DFT results

* trigonal molybdenum monoarsenide (P3m1), P_As, 1 of 18 replaced: r²SCAN density of electronic states g(E) within roughly 0.4 eV on either side of the Fermi level 0.449 states/eV per atom
* rhombohedral AuBa2P (R-3m): GGA-PBEsol effective mass of electrons 0.25 m_0